alpha-gallia, Si interstitial (Siᵢ), charge +4 by r2SCAN meta-GGA → on-site IFC of Si (softest axis) 27.3 eV/Å², middle eigenvalue of the on-site force-constant matrix of Si 27.3 eV/Å², on-site IFC of Si (stiffest axis) 39.7 eV/Å²